ordered Si2.5Ge1.5C in Imm2 by DFT (LDA) -> density of states within about 0.2 eV of the Fermi level 0.099 states/eV per atom
ScVSi4 in F222 by DFT-PBEsol -> density of states within about 0.2 eV of the Fermi level 0.422 states/eV per atom, shear modulus (Hill average) 103.9 GPa, Young's modulus (Hill average) 250.0 GPa, Poisson's ratio (Hill average) 0.203, longitudinal speed of sound in a polycrystal 8.252 km/s, transverse speed of sound in a polycrystal 5.039 km/s